Computed values

When LiCoPdF6 [#163] is calculated with r2SCAN meta-GGA, the magnetic moment per atom is 0.00 μ_B/atom.

We ran DFT (PBE) on Li10Mn2O7 [#2] and found that its magnetic moment per atom is 0.00 μ_B/atom.

We ran HSE06+D3 on RaMgGeTe4 [#82] and found that its calculated band gap is 0.86 eV.

When LuCuBeS3 [#36] is calculated with r2SCAN meta-GGA, the calculated band gap is 1.71 eV.

When RbP2N3Se [#4] is calculated with r2SCAN+rVV10, the E_form is -0.73 eV per atom.

When Mn3Co3B2 [#47] is calculated with r2SCAN meta-GGA, the magnetic moment per atom is 1.72 μ_B/atom.

We ran G0W0 with the Bethe-Salpeter equation (from r2SCAN) on RbCaH3 [Pm-3m] and found that its calculated G0W0+BSE optical gap is 5.44 eV, its G0W0-BSE energy of the first direct exciton is 5.44 eV and its calculated E_b of the optical-gap exciton is 0.78 eV.

When K2CoVO4(OH) [#4] is calculated with r2SCAN+U, the V/N is 15.9 Å^3/atom.

We ran r2SCAN meta-GGA on Hf3Ir3Ge2Sb [#189] and found that its mass density is 14.71 g/cm3, its cohesive energy (E_coh) is 6.41 eV per atom and its DOS at E_F is 0.432 per eV per atom.

When Ti3Co3BeB2 [#189] is calculated with r2SCAN meta-GGA, the V/N is 10.5 Å^3/atom.

When CaCrF4 [#124] is calculated with r2SCAN meta-GGA, the highest magnetic moment on any atom is 2.83 μB, the saturation magnetisation μ_0M_s is 0.00 T and the lowest energy among non-FM spin configurations, referenced to FM is -235 meV per magnetic atom.

We ran r2SCAN meta-GGA on VTeS [#11] (remark: the magnetic order is undecided) and found that its magnetic moment per atom is 0.00 μ_B/atom.